Au3B2 in R-3c, no. 167 (with the lattice vectors of Pt3B2) was studied in PBEsol+SOC, where its theoretical VBM–CBM gap equals 0.00 eV.
Zr2InAs in Cm was studied in PBEsol, where its near-Fermi-level density of states (DOS, window half-width ≈ 0.4 eV) equals 0.524 states/eV per atom.